{"formula": "Cu4TiS4", "sg": "I-42m", "case": "no spin", "xc": "DFT-r2SCAN", "K0 [GPa]": 84}
{"formula": "CrB-type NiB", "xc": "DFT-r2SCAN", "K0 [GPa]": 278}
{"formula": "monoclinic KB3O5", "sg": "C2/c", "xc": "r2SCAN+rVV10", "K0 [GPa]": 45}
{"formula": "Tb2NiMnO6", "sg": "P21/c", "xc": "r2SCAN+U", "K0 [GPa]": 196}
{"formula": "rock salt ScSb", "case": "spin-restricted", "xc": "DFT-r2SCAN", "K0 [GPa]": 71, "experiment": "ScSb (Fm-3m): bulk modulus = 58 GPa"}
{"formula": "trigonal KHf3Te6", "sg": "P-31m", "xc": "r2SCAN+rVV10", "K0 [GPa]": 22}
{"formula": "NiAuIn2", "sg": "P-3m1", "xc": "DFT-r2SCAN", "K0 [GPa]": 98}
{"formula": "DyMgCu2", "sg": "Fm-3m", "xc": "DFT-PBE", "K0 [GPa]": 71}
{"formula": "gamma'-MoC", "xc": "DFT-r2SCAN", "K0 [GPa]": 364}
{"formula": "ThGeF8", "sg": "Cm", "xc": "r2SCAN+rVV10", "K0 [GPa]": 33}
{"formula": "Sc2OsRh", "sg": "Fm-3m", "xc": "DFT-r2SCAN", "K0 [GPa]": 163}
{"formula": "cubic NiGe2", "sg": "Fm-3m", "xc": "DFT-r2SCAN", "K0 [GPa]": 122}
{"formula": "hexagonal ScAuIn", "sg": "P-62m", "case": "spin-restricted", "xc": "DFT-r2SCAN", "K0 [GPa]": 104}
{"formula": "tetragonal BaPdSi3", "sg": "I4mm", "xc": "DFT-r2SCAN", "K0 [GPa]": 81}
{"formula": "Eu3PbO", "sg": "Pm-3m", "xc": "DFT-r2SCAN", "K0 [GPa]": 53}
{"formula": "trigonal MoAl5B3C", "sg": "P3m1", "xc": "DFT-r2SCAN", "K0 [GPa]": 139}
{"formula": "C15 ZrCo2", "xc": "DFT-PBE", "K0 [GPa]": 159, "experiment": "bulk modulus = 153 GPa"}
{"formula": "trigonal ScV2GeB4", "sg": "P3m1", "xc": "DFT-r2SCAN", "K0 [GPa]": 195}
{"formula": "trigonal Li2HfAs2", "sg": "P-3m1", "xc": "DFT-r2SCAN", "K0 [GPa]": 63}
{"formula": "tetragonal perovskite PbTiO3", "xc": "DFT-r2SCAN", "K0 [GPa]": 73, "experiment": "bulk modulus = 85.7 GPa (tetragonal perovskite, X-ray diffraction)"}
{"formula": "CaPdAs", "sg": "P63/mmc", "xc": "DFT-r2SCAN", "K0 [GPa]": 76}
{"formula": "tetragonal Nb2RuB2H", "sg": "P4/mbm", "xc": "DFT-r2SCAN", "K0 [GPa]": 283}
{"formula": "tetragonal Rb2TcI6", "sg": "I4/m", "xc": "r2SCAN+rVV10", "K0 [GPa]": 15}
{"formula": "orthorhombic Y2AlGe2", "sg": "Immm", "xc": "DFT-r2SCAN", "K0 [GPa]": 85}
{"formula": "double perovskite BaNdMn2O6", "xc": "DFT-r2SCAN", "K0 [GPa]": 187}
{"formula": "monoclinic K2Y4Cu4Se9", "sg": "C2/m", "xc": "r2SCAN+rVV10", "K0 [GPa]": 53}
{"formula": "cubic NaPF6", "sg": "Fm-3m", "xc": "DFT-PBE", "K0 [GPa]": 21}
{"formula": "MgCr7Rh2", "sg": "P4/mmm", "xc": "DFT-r2SCAN", "K0 [GPa]": 126}
{"formula": "NaMgF3", "sg": "Pm-3m", "xc": "DFT-r2SCAN", "K0 [GPa]": 79, "experiment": "NaMgF3 (perovskite, Pnma): bulk modulus = 75.7 GPa (298 K, adiabatic, Voigt-Reuss-Hill average)"}
{"formula": "rhombohedral Ti2MoIr3Ga3", "sg": "R-3c", "xc": "DFT-PBE", "K0 [GPa]": 198}
{"formula": "tetragonal BeB2C2", "sg": "I-42d", "xc": "DFT-PBE", "K0 [GPa]": 283}
{"formula": "tetragonal Ta2Ni2In", "sg": "P4/mbm", "xc": "DFT-r2SCAN", "K0 [GPa]": 200}